| compound | space group | system | theory | energy relative to the R3m order with 25% unlike pairs [meV/atom] |
|---|---|---|---|---|
| Cd2SSe | R3m | ordering with R3m symmetry, 12% of pairs unlike | GGA-PBE | -0.163 |